DFT results

Se2S in P2/c, No. 13; r²SCAN; net spin moment: 0.00 Bohr magnetons per atom